Computed values

* SrTl2O2 (space group No. 166), Pb substituting for Tl (PbTl), substitution level 1/14: HSE06+D3(BJ) (remark: doubtful: it includes the strain energy of another functional's geometry) ΔE_sub 0.64 eV
* HfTiSe3Te (space group No. 11), Bi substituting for Ti (BiTi), substitution level 1/4: optB86b-vdW (remark: doubtful: it includes the strain energy of another functional's geometry) ΔE_sub 2.93 eV
* InBiO4 (space group P2/c), Cl substituting for O (next to 2 Bi and 1 In), 1 in 16: r²SCAN+rVV10 ΔE_sub 1.65 eV
* IrPt2 (space group P-3m1), Ru substituting for Ir, 1 in 9: DFT-PBEsol ΔE_sub -0.16 eV